Calculated properties

monoclinic Sr₂AgAuO₄ (space group C2/m, no. 12), holes in the valence band
functional: HSE06 with spin–orbit coupling
Seebeck coefficient (1e+18 cm⁻³ doping, 300 K): 630 μV/K
Seebeck coefficient (1e+19 cm⁻³ doping, 300 K): 433 μV/K
Seebeck coefficient (1e+20 cm⁻³ doping, 300 K): 243 μV/K
Seebeck coefficient (1e+21 cm⁻³ doping, 300 K): 90 μV/K